Simulation summary

Within r2SCAN meta-GGA, an H atom (neighbours Zn at 1.64 Å (which has 3 O), Zn at 1.76 Å (4 O); nearest O at 2.54 and 2.66 Å) at interstitial H (charge -1; as H on metal; nearest metals Zn at 1.6 Å, Zn at 1.8 Å, Ga at 2.8 Å, Ga at 3.0 Å and In at 3.1 Å) in amorphous InGaZnO4 (cooled at 3 K/ps) (remark: such values missed their lab check, which had only other elements; a learned potential made the glass; usually not the lowest form at this charge) is found to have a quadrupolar coupling C_Q(²H) of -0.042 MHz and an asymmetry parameter of the nuclear quadrupole interaction of 0.86.